Crystal; Symmetry; System; Theory; Remark; Result
AlGa4Zn3; R-3m; -; HSE06; -; volume 17.2 Å³/atom
CrAs2; Pnn2; neutral Cr-on-As antisite, 36-atom cell; PBEsol; -; "mean outward shift of the defect site's first shell of neighbours -0.125 Å; largest shift of a host atom 0.267 Å"
MoSi4Ti3; Cmc21; -; PBEsol; -; formation energy -0.72 eV/atom
β-HgS; F-43m; rhenium substituting for mercury, 1 in 16; SG4; doubtful; substitution energy 2.05 eV